- SrZr7VO16 (P1): r2SCAN0 computed minimum vertical gap between the valence and conduction bands 4.55 eV, crystallographic density D$_{x}$ 5.54 g/cm³, energy relative to the most stable decomposition products 61 meV/atom
- GdB$_{2}$O$_{4}$F (No. 14): HSE computed minimum vertical gap between the valence and conduction bands 7.02 eV, computed band gap including spin-orbit coupling 6.73 eV
- TlBiS$_{2}$ (No. 14): HSE computed minimum vertical gap between the valence and conduction bands 1.72 eV, crystallographic density D$_{x}$ 6.59 g/cm³; vs lab value: TlBiS2 (R-3m): band gap = 0.4 eV
- Na$_{2}$AgSb (No. 63): HSE computed minimum vertical gap between the valence and conduction bands 1.15 eV
- Ca$_{2}$AsI (No. 166): HSE computed minimum vertical gap between the valence and conduction bands 2.64 eV, crystallographic density D$_{x}$ 3.74 g/cm³, energy relative to the most stable decomposition products -37 meV/atom
- luzonite-type In$_{0.25}$Ga$_{0.75}$P: HSE computed minimum vertical gap between the valence and conduction bands 2.04 eV, computed band gap including spin-orbit coupling 2.00 eV, crystallographic density D$_{x}$ 4.30 g/cm³, energy relative to the most stable decomposition products 24 meV/atom
- AgBSe$_{2}$ (No. 122): r2SCANh computed minimum vertical gap between the valence and conduction bands 2.69 eV, crystallographic density D$_{x}$ 6.03 g/cm³, energy relative to the most stable decomposition products 46 meV/atom
- Cu$_{4}$ZrTe$_{4}$ (No. 121): r2SCANh computed minimum vertical gap between the valence and conduction bands 2.22 eV, computed band gap including spin-orbit coupling 1.90 eV, crystallographic density D$_{x}$ 6.32 g/cm³, energy relative to the most stable decomposition products 29 meV/atom